Simulation summary

compound & symmetry & system & method & remark & result \\
\hline
bixbyite indium(III) oxide & - & point defect F$_\text{O}$, in the q = +1 charge state & DFT (r2SCAN) & such values missed their lab check, which had only other elements & In 3d initial-state CLS (binding-energy scale, perfect-crystal reference) of one atom at a distance of 2.2 Å from the defect centre 0.60 eV; In 3d initial-state CLS (binding-energy scale, perfect-crystal reference) of one atom at a distance of 2.3 Å from the defect centre 0.61 eV; initial-state E$_B$(defective) − E$_B$(pristine) for In 3d, averaged over 2 atoms 2.4 Å from the defect center 0.60 eV \\
indium phosphide & - & (V$_\text{In}$ + V$_\text{P}$) complex, in the q = -2 charge state & DFT (r2SCAN) & such values missed their lab check, which had only other elements; one k-point can split like atoms by about 0.3 eV & initial-state In 3d core-level binding energy shift relative to the pristine crystal, averaged over 2 atoms at 4.3 Å from the defect center (higher value of 2 inequivalent site types at that distance) -0.59 eV; initial-state E$_B$(defective) − E$_B$(pristine) for In 3d, averaged over 3 atoms 5.1 Å from the defect center -0.62 eV \\
IGZO & P2/m & (Sn$_\text{In}$ + V$_\text{Zn}$) complex, q = -1 defect on the In lattice site with d(In–O) = 2.17–2.23 Å (×6), Ga/Zn row-ordered model & DFT (r2SCAN) & such values missed their lab check, which had only other elements & In 3d initial-state CLS (binding-energy scale, perfect-crystal reference) of one atom at a distance of 2.9 Å from the defect centre -0.18 eV; Zn 2p initial-state CLS (binding-energy scale, perfect-crystal reference) of one atom at a distance of 2.9 Å from the defect centre -0.43 eV; Ga 2p initial-state CLS (binding-energy scale, perfect-crystal reference) of one atom at a distance of 4.0 Å from the defect centre -0.71 eV; Zn 2p initial-state CLS (binding-energy scale, perfect-crystal reference) of one atom at a distance of 4.6 Å from the defect centre -0.63 eV; Ga 2p initial-state CLS (binding-energy scale, perfect-crystal reference) of one atom at a distance of 4.6 Å from the defect centre -0.69 eV \\